the gas-phase protolysis Sn(CH3O)2Cl2 + CH3OH → Sn(CH3O)3Cl + HCl by CCSD(T)//ωB97X-D3(BJ) (remark: the same calculation in ωB97M-V missed its lab check on activation energies; the saddle lies below the separated products; its basis overbinds saddles with such heavy atoms, so the barrier is probably too low) => activation enthalpy at 298 K (from separated reactants, singlet path) 37.0 kJ/mol
gas-phase oxidative addition IrCp + HI → IrHCpI by r2SCAN-D4//ωB97X-D3(BJ) (remark: the same calculation in ωB97M-V missed its lab check on activation energies; strong spin-orbit coupling is left out) => activation enthalpy at 298 K (from separated reactants, triplet path) -110.7 kJ/mol
gas-phase reaction IrCl3 + H2 → IrHCl2 + HCl by CCSD(T)//ωB97M-V (remark: not checked against measurements; the program warned about an electronic state; oxidative addition wasn't searched) => activation enthalpy at 298 K (one step, from separated reactants) 37.5 kJ/mol
the gas-phase ligand exchange WH(CH3)5 + SiH4 → WH2(CH3)4 + SiH3CH3 by PW6B95-D3(BJ)//ωB97X-D3(BJ) (remark: not checked against measurements) => activation enthalpy at 298 K (from separated reactants, singlet path) 23.3 kJ/mol
gas-phase proton-transfer reaction ZrF₃I + HI → ZrF₂I₂ + HF by ωB97M-V//ωB97X-D3(BJ) (remark: this method missed its lab check on activation energies; the saddle lies below the separated products) => activation enthalpy at 298 K (from separated reactants, singlet path) 36.6 kJ/mol
the gas-phase reaction Mo(MeCp)(CO)2(NO) + SiH(OSiH3)3 → MoH(CO)2(NO) + Si(OSiH3)3(cyclo[C(CH3)CHCHCHCH]), second reactant: a molecular model of a hydride; surface modeled: silica by r2SCAN-D4//ωB97X-D3(BJ) (remark: not checked against measurements; the saddle lies below the separated products) => activation enthalpy at 298 K (from separated reactants, singlet path) 211.8 kJ/mol
the gas-phase protolysis SiF4 + CH3CH(CH3)OH → SiF3OCH(CH3)2 + HF by ωB97M-V//ωB97X-D3(BJ) (remark: this method missed its lab check on activation energies) => activation enthalpy at 298 K (from separated reactants, singlet path) 65.1 kJ/mol
the gas-phase protolysis RuF5 + CH3CH2OH → Ru(CH3CH2O)F4 + HF by ωB97M-V//ωB97X-D3(BJ) (remark: this method missed its lab check on activation energies; the saddle lies below the separated products) => activation enthalpy at 298 K (from separated reactants, quartet path) -92.5 kJ/mol
gas-phase proton-transfer reaction Ga(C₂H₅)(CH₃O)₂ + CH₃OH → Ga(CH₃O)₃ + C₂H₆ by ωB97M-V//ωB97X-D3(BJ) (remark: this method missed its lab check on activation energies) => activation enthalpy at 298 K (from separated reactants, singlet path) 63.4 kJ/mol
gas-phase proton-transfer reaction WOCl₄ + HBr → WOBrCl₃ + HCl by PW6B95-D3(BJ)//ωB97X-D3(BJ) (remark: the same calculation in ωB97M-V missed its lab check on activation energies) => activation enthalpy at 298 K (from separated reactants, singlet path) 35.5 kJ/mol
gas-phase protolysis Mo(CH2CHCH2)Cp(CO)2 + CH3CH(CH3)OH → Mo(CH3CH(CH3)O)Cp(CO)2 + CH3CHCH2 by PW6B95-D3(BJ)//ωB97X-D3(BJ) (remark: the same calculation in ωB97M-V missed its lab check on activation energies) => activation enthalpy at 298 K (from separated reactants, singlet path) 92.5 kJ/mol
gas-phase protolysis ScCp3 + CH3OH → Sc(CH3O)Cp2 + CpH by PW6B95-D3(BJ)//ωB97X-D3(BJ) (remark: the same calculation in ωB97M-V missed its lab check on activation energies) => activation enthalpy at 298 K (from separated reactants, singlet path) -17.1 kJ/mol
vapor-phase ligand metathesis of RuOF₄ with SiCl₄ giving RuOClF₃ and SiCl₃F by PBE0-D3(BJ)//ωB97X-D3(BJ) (remark: not checked against measurements) => activation enthalpy at 298 K (from separated reactants, singlet path) 60.1 kJ/mol
gas-phase abstraction Ru(acac)3 + OH → Ru(CH3C(O)CHC(CH2)O)(acac)2 + H2O, acac: acetylacetonate by ωB97M-V//ωB97X-D3(BJ) (remark: this method missed its lab check on activation energies) => activation enthalpy at 298 K (from separated reactants, triplet path) -12.2 kJ/mol
homogeneous gas-phase Ta((CH₃)₃CN)(N(CH₃)₂)3 + Si₂H₆ reaction producing Ta(SiH₃NC(CH₃)₃)(N(CH₃)₂)3(SiH₃) by r2SCAN-D4//ωB97X-D3(BJ) (remark: not checked against measurements; a lower saddle may exist) => activation enthalpy at 298 K (from separated reactants, singlet path) 115.8 kJ/mol
gas-phase reaction Mo(cyclo[CH2CHCHCHCHCHCH])(CO)2 + Si(OH)(OSiH3)3 → MoH(OSi(OSiH3)3)(cyclo[CH2CHCHCHCHCHCH])(CO)2, second reactant: a molecular model of a lone silanol; surface modeled: silica by PBE0-D3(BJ)//ωB97X-D3(BJ) (remark: not checked against measurements) => activation enthalpy at 298 K (from separated reactants, singlet path) -18.4 kJ/mol
the gas-phase ligand exchange TaH3Cp2 + Al(CH3)3 → TaH2(CH3)Cp2 + AlH(CH3)2 by PW6B95-D3(BJ)//ωB97X-D3(BJ) (remark: not checked against measurements) => activation enthalpy at 298 K (from separated reactants, singlet path) 95.6 kJ/mol
gas-phase abstraction Ru(cymene)(tmm) + F → Ru(cyclo[C(C(CH3)2)CHCHC(CH3)CHCH])(tmm) + HF, cymene: p-cymene, tmm: trimethylenemethane by r2SCAN-D4//ωB97X-D3(BJ) (remark: the same calculation in ωB97M-V missed its lab check on activation energies) => activation enthalpy at 298 K (from separated reactants, doublet path) -186.5 kJ/mol
gas-phase reaction Al(CH3CH(CH3)O)(CH3)2 + Si(NH2)(OSiH3)3 → Al(CH3CH(CH3)O)(CH3)(NH2) + Si(CH3)(OSiH3)3, second reactant: a molecular model of an amino group on oxide; surface modeled: silicon oxynitride by PW6B95-D3(BJ)//ωB97X-D3(BJ) (remark: not checked against measurements) => activation enthalpy at 298 K (from separated reactants, singlet path) 7.6 kJ/mol
the gas-phase ligand exchange SiBr4 + AlI3 → SiBr3I + AlBrI2 by PBE0-D3(BJ)//ωB97X-D3(BJ) (remark: not checked against measurements) => activation enthalpy at 298 K (from separated reactants, singlet path) 53.8 kJ/mol
oxidative addition of HBr to Ir(acac)(CO)₂ to form IrH(acac)Br(CO)₂ in the gas phase, acac: acetylacetonate by PBE0-D3(BJ)//ωB97X-D3(BJ) (remark: the same calculation in ωB97M-V missed its lab check on activation energies) => activation enthalpy at 298 K (from separated reactants, singlet path) 38.9 kJ/mol
gas-phase proton-transfer reaction Ta(OH)₂F₃ + H₂O → Ta(OH)₃F₂ + HF by PBE0-D3(BJ)//ωB97X-D3(BJ) (remark: the same calculation in ωB97M-V missed its lab check on activation energies; the saddle lies below the separated products) => activation enthalpy at 298 K (from separated reactants, singlet path) 17.3 kJ/mol
gas-phase proton-transfer reaction IrCl(CO)₃ + HI → IrI(CO)₃ + HCl by r2SCAN-D4//ωB97X-D3(BJ) (remark: the same calculation in ωB97M-V missed its lab check on activation energies) => activation enthalpy at 298 K (from separated reactants, singlet path) 0.6 kJ/mol
gas-phase proton-transfer reaction Pt(CH₃)₂(CO)₂ + HBr → Pt(CH₃)Br(CO)₂ + CH₄ by PW6B95-D3(BJ)//ωB97X-D3(BJ) (remark: the same calculation in ωB97M-V missed its lab check on activation energies) => activation enthalpy at 298 K (from separated reactants, singlet path) 65.1 kJ/mol